Computed values

The (100) surface of Rh2In5 in C2/m (13.2 Å film) was studied in r2SCAN, where its average nearest-neighbour interatomic distance equals 2.716 Å, its height difference between the highest and lowest nuclei in the film equals 11.50 Å and its separation of the closest pair of atoms equals 2.591 Å.

Within HSE06, Mn substituting for Ti (14-fold site) in Ti6CoGa2 in P-62m (16.7% Mn) (remark: doubtful: a missing or small moment may come from starting with too little spin, or none) is found to have a N(E) within ~0.4 eV of E_F of 0.611 states/eV per atom.

Within MACE-MPA-0 (machine-learned potential), FeRhAl₂ in P4/mmm is found to have a lowest zone-centre optic mode frequency (negative when imaginary) of 152.0 1/cm.

a (10-10)-oriented LuCuAl surface in P-62m (12.1-Å-thick slab) was studied in PET-MAD-S 1.6 (machine-learned potential), where its surface energy per unit area equals 1.74 J/m^2.

Within PBEsol, a (100)-oriented film of ZrVSb (about 8 Å thick, orientation given in the ordered crystal's axes, with phosphorus in place of the outermost antimony) (remark: doubtful) is found to have a magnetization M of 0.14 μ_B/atom.

Within PBEsol, a (11-20)-oriented MgScPd₄Sn₂ surface in R-3m (4.6-Å-thick slab) is found to have a surface energy per unit area of 1.12 J/m^2.

The point defect Au_Ni (site 4 of 4) in MnFe₂Ni₃ in P4/mmm (8.33% Au doping) was studied in PBEsol, where its lattice constant a equals 2.487 Å, its c equals 21.45 Å, its doped-site bond distance d_avg, averaged over the 12 nearest neighbours equals 2.586 Å and its volume change per atom equals 3.788 %.

Within r2SCAN+rVV10, the (11-20) surface of Sc4PtNi3 in R-3m (4.5 Å film) (remark: doubtful) is found to have a N(E) within ~0.2 eV of E_F of 0.807 states/eV per atom.